First-principles data

[Si(C2O4)(OH)3]⁻ dissolved in water, trigonal bipyramidal, singlet, ligand bound by 2 carboxyl O; ligand, in any protonation state: oxalate / ωB97M-V/SMD//B3LYP-D4 with no outer waters / intrinsic atomic orbital partial charge on silicon 1.90 e / intrinsic atomic orbital charge on the oxalate ligand -1.33 e / mean IAO charge of the hydroxo ligands -0.52 e / q_IAO(most positive H) 0.411 e